Computed values

B3LYP run on siderite (FeCO3) (R-3c, no. 167) finished: calculated bandgap energy = 3.77 eV
r²SCAN+rVV10 run on alpha-Fe2SiO4 finished: incompressibility = 145 GPa [lab value: bulk modulus = 128 GPa (fayalite, adiabatic)]
revTPSS run on FeI2 (P-3m1, no. 164) finished: heat of formation = -0.09 eV/atom [lab value: formation enthalpy = -24.2 kcal/mol (298 K)]
G0W0@r²SCAN run on orthorhombic LaRhO3, on the r2SCAN structure finished: calculated minimum direct energy gap = 1.62 eV [lab value: band gap = 1.6 eV]